First-principles data

rev-vdW-DF2 run on SiH4 adsorbed on Ru(0001) precovered with 11.8 F per nm², 1.02 nm² cell finished: shortest Si-Ru distance (adsorbate Si, surface Ru) = 2.43 Å, shortest H-Ru distance (adsorbate H, surface Ru) = 1.71 Å, maximum Si-H bond length within the adsorbate = 1.71 Å